DFT results

Q: What does HSE06 on r²SCAN geometries give for an O atom (neighbours Zn at 1.95 Å (which has 4 O), Zn at 1.95 Å (4 O), In at 2.16 Å (5 O), In at 2.29 Å (4 O); 4.57 Å from the defect) at an O vacancy holding one H (charge 0; as H on metal; the missing O was bonded to 1 In, 1 Ga and 1 Zn; nearest metals Zn at 1.9 Å, In at 2.3 Å, Ga at 3.2 Å, In at 3.7 Å and In at 3.8 Å) in low-density amorphous InGaZnO$_{4}$ (5.24 g/cm³) (remark: a learned potential made the glass; it may ionize in a larger cell; this form is never the stable one in HSE06)?
A: The atomic s spin population ρ$_{s}$ in the PAW sphere is 0.013 electrons and the on-site p spin magnetisation within the PAW radius is 0.000 electrons.

Task: estimate the r²SCAN result for a Ga atom (neighbours O at 1.88, 1.91, 1.95, 1.95 and 2.06 Å; nearest metal Ga at 2.87 Å; 3.17 Å from the defect) at interstitial H (charge 0; as unbonded H; nearest metals Ga at 2.6 Å, Ga at 2.9 Å, Ga at 2.9 Å, Ga at 2.9 Å and Ga at 3.0 Å) in am-Ga$_{2}$O$_{3}$ (remark: a learned potential made the glass; the structure isn't a minimum in HSE06; this form is never the stable one in HSE06).
Answer: atomic s spin population ρ$_{s}$ in the PAW sphere -0.001 electrons, on-site p spin magnetisation within the PAW radius -0.001 electrons and d component of the site-projected spin magnetisation (PAW sphere) 0.000 electrons

Q: What does r²SCAN give for a Ga atom (neighbours O at 1.81, 1.82 and 1.87 Å; nearest metal Ga at 2.80 Å; 1.83 Å from the defect) with the most spin in its sphere at an O vacancy holding one H (charge 0; as H on metal; the missing O was bonded to 2 Ga and 1 Zn; nearest metals Ga at 1.7 Å, Ga at 1.8 Å, Zn at 2.4 Å, Ga at 2.9 Å and Ga at 3.1 Å) in amorphous oxide of Ga and Zn in the atomic ratio 5:1 (remark: a learned potential made the glass; this form is never the stable one in HSE06)?
A: The atomic s spin population ρ$_{s}$ in the PAW sphere is 0.060 electrons, the on-site p spin magnetisation within the PAW radius is 0.103 electrons and the d component of the site-projected spin magnetisation (PAW sphere) is 0.014 electrons.

Q: What does LAK on r²SCAN geometries give for an O atom (neighbours Zn at 1.94 Å (which has 4 O), Zn at 1.99 Å (4 O), Zn at 2.02 Å (4 O), Zn at 2.06 Å (5 O); 2.35 Å from the defect) at interstitial H (charge 0; as H on metal; nearest metals Zn at 1.7 Å, Zn at 1.8 Å, Zn at 1.9 Å, Zn at 2.8 Å and Zn at 3.5 Å) in amorphous oxide of Ga and Zn in the atomic ratio 1:2 (remark: a learned potential made the glass; the structure isn't a minimum in HSE06; this form is never the stable one in HSE06)?
A: The atomic s spin population ρ$_{s}$ in the PAW sphere is 0.006 electrons and the on-site p spin magnetisation within the PAW radius is 0.131 electrons.